Calculated properties

[transition-state theory on RPBE//r2SCAN+rVV10] α-cristobalite SiO2(101) with 4.9 single silanols per nm², etch step (*NH)(*O)2SiF + HF(g) + H2O(g) → (*NH)(*O)SiF2 + *OH + H2O(g) (HF breaking the Si-O back bond, with H2O as the proton's relay; NH in place of one of the site's O neighbours), 1.63 nm² cell (remark: r2SCAN+rVV10 missed its lab check on barriers; the products lie above the transition state): log base 10 of the per-second reaction rate constant of the adsorbed species at 25 °C = -13.5, log base 10 of the per-second reaction rate constant of the adsorbed species at 250 °C = -2.8, log base 10 of the per-second reaction rate constant of the adsorbed species at 600 °C = 2.9
[ωB97M-V/SMD//B3LYP-D4] H3PO4-mediated Ga–As bond scission in the GaAs model cluster Ga(OH)2(H2O)-AsH2 in water, explicit solvation by 6 further H2O, 1 mol dm⁻³ etchant, mechanism in which the metal first coordinates the new ligand (remark: this method missed its lab check; the vibrations don't confirm a saddle; includes the metal's uptake of water; the metal may hold too few waters): ΔE_el of the Ga–As bond-breaking transition state TS3 vs. separated reactants = -82.0 kJ/mol
[DD-RSH-CAM] zinc-blende cadmium(II) sulfide (F-43m), Ta at the Cd position (Ta_Cd): zero-phonon line for electron capture in charge state +3 = 1.35 eV, reorganization energy for electron capture by the q = +3 defect = 0.41 eV, mean phonon energy E_ph for capture of an electron by the +3 charge state = 37 meV, lower limit of the Huang-Rhys parameter for electron capture at q = +3 = 11.1, configuration-coordinate crossing-point barrier for electron capture by the +3 charge state = 0.55 eV, free-to-bound emission peak (radiative electron capture, initial q = +3) = 0.95 eV
[binary-encounter-Bethe (BEB) theory on Hartree-Fock orbitals with an ωB97M-V threshold] gaseous MoCpH, name: (cyclopentadienyl)hydridomolybdenum (remark: not checked against measurements; Hartree-Fock's electronic state may differ from DFT's; a ground state's spin is unsure): peak total electron-impact ionisation cross-section = 16.8 Å², electron kinetic energy at the ionisation cross-section peak (E_peak) = 70 eV
[vdW-DF2] NiCp2 adsorbed on Ru(0001), with a full layer of H in fcc hollows, coverage 0.99 per nm², intact (remark: not checked against measurements): adsorbate binding energy E_b (more negative = stronger binding) = -0.59 eV
[optB88-vdW//rev-vdW-DF2] Ir(211): cyclo[CCCH2CH2CCH(O)CH2CH2]* → cyclo[CCCH2CH2CH(O)CCHCH2]* + H* (remark: the same calculation in rev-vdW-DF2 missed its lab check): activation energy from the adsorbed reactant = 0.55 eV
[r²SCAN] H at the Σ9 (221)[1-10] symmetric tilt grain boundary in fcc Cu, one solute atom per 0.77 nm² (remark: this method missed its lab check): solute trapping energy at the most stable trap site relative to an interstitial site in bulk Cu, negative if trapped = -0.20 eV
[r2SCAN + Landauer transport] (110)-twinned MnP-type NiSi with Ni replaced by Mo at the twin boundary, with 2.94 solute atoms per square nanometre (remark: this method missed its lab check on pure metals' clean boundaries; may not be converged): solute-induced increase in specific grain boundary resistance = 0.76 fΩ m², areal resistance = 1.93 fΩ m², average reflection probability R = 53.9 %, Landauer conductance per unit area = 0.2789 ×10¹⁵ S/m²
[ωB97M-V//ωB97X-D3(BJ)] the reactant complex of the gas-phase insertion Si(CH3)3(N(CH3)2) + SiH2 → CH3N(CH3)Si(CH3)2SiH2CH3, singlet (remark: not checked against measurements): H_rel (298 K, separated reactants as zero) = -130.7 kJ/mol
[transition-state theory on rev-vdW-DF2//r2SCAN+rVV10] clean W(110) surface, reaction Hf(OtBu)4 → C16H35HfO4* + H* (by C-H scission; Hf(OtBu)4 = tetrakis(tert-butoxo)hafnium) at a full inhibitor layer of butanethiol (bound by BuSH → C4H9* + S* + ½ H2; 2.7 per nm²), 1.48 nm² periodic slab, gas held at 10 Pa (remark: not checked against measurements; an unconfirmed saddle; the inhibitors move aside, over an unknown barrier; with estimated vibrations): Arrhenius E_a of the reaction from the adsorbed state at 250 °C = 1.46 eV, log10 of the forward rate constant from the adsorbed state (s⁻¹) at 250 °C = -4.3, log10 of the reverse rate constant in s⁻¹ at 250 °C = 6.0, log10 of the probability of reaction per gas-surface collision at 250 °C = -18.5
[rev-vdW-DF2] solid W(C5Me5)(CH2SiMe3)O2 (CH2SiMe3 has SMILES C[Si](C)(C)[CH2-]), orthorhombic molecular crystal, Pnma (No. 62), Z = 4: mass per unit volume = 1.822 g/cm³, shortest unit-cell edge = 9.302 angstrom, second-longest unit-cell edge = 11.942 angstrom, longest unit-cell edge = 14.386 angstrom
[r2SCAN+rVV10] polar o-HfO2 (110) (bulk Pmn2_1, free-standing slab, 3 cation layers), indices based on a 3.4 × 5.1 × 3.8 Å unit cell, bare surfaces (remark: not checked against measurements): polar displacement ratio u_mid/u_bulk (mid-film component along u_bulk) = 104 %, magnitude of the cation off-centring relative to the anions, parallel to the surface, at the centre of the film = 0.327 angstrom, unsigned cation–anion polar displacement along the film normal at mid-thickness = 0.000 angstrom
[r²SCAN] germanium monotelluride (GeTe) (R3m), polar rhombohedral structure, in tension along [10-10], other stresses relaxed (remark: past the peak, where the crystal may have given way): true stress at 2.5% elongation = 1.04 GPa
[r²SCAN] CoSi2 (Fm-3m), fluorite-type structure, in tension along [100], other stresses relaxed (remark: run without spin, though a magnetic state lies lower at the highest stress; past the first instability in r2SCAN): true stress at 60% elongation = 42.5 GPa, true stress at 62.5% elongation = 42.2 GPa, true stress at 65% elongation = 41.8 GPa
[PBEsol on HSE06 geometries] diamond cubic elemental silicon (Fd-3m), O in an interstitial position neighboring substitutional Pt (O_i–Pt_Si), charge -1, spin 1/2, about Cs symmetry, nucleus: Si with 4 Si at 2.35 to 2.37 Å, 3.81 Å from the atom with the most spin, mean of 2 alike (remark: not a gapped ground state in this method; sensitive to the k-mesh; rough, as it's sensitive to the k-mesh; the isotropic part lacks core polarization): Fermi-contact hyperfine coupling a for silicon-29 = -20.2 MHz, ²⁹Si dipolar hyperfine coupling T (A∥ = a_iso + 2T) = -1.72 MHz
[DD-RSH-CAM] normal spinel magnesium aluminum oxide, Hf at the Mg position (Hf_Mg): zero-phonon line for hole capture in charge state +1 = 7.26 eV, relaxation energy for hole capture in charge state +1 = 1.56 eV, mean phonon energy ħω for hole capture at q = +1 = 77 meV, lower limit of the Huang-Rhys parameter for hole capture at q = +1 = 20.4, classical energy barrier for hole capture by multiphonon emission at charge +1 = 5.20 eV, emission peak energy for radiative hole capture in charge state +1 = 5.70 eV